Simulation summary

Within r2SCAN+rVV10, Pm-3m SmRh(100) on P42/mnm Bi2MgO6(100), fit 2 (remark: this method failed a lab check: work of separation) is found to have a W_sep of 6.16 J/m². MoP(0001) deposited on InSe(0001) [P-6m2] was studied in r2SCAN+rVV10 (remark: this method failed a lab check: work of separation), where its W_sep equals 1.85 J/m². P4/mmm FePt(101) on Fm-3m Rb2S(111) was studied in r2SCAN+rVV10 (remark: this method failed a lab check: work of separation), where its W_sep equals 0.817 J/m². Within r2SCAN+rVV10, SnSe2(0001) deposited on CuInS2(101) is found to have a W_sep of 0.262 J/m², a minimum interfacial distance of 2.38 angstrom and an interface dipole of 0.175 eV.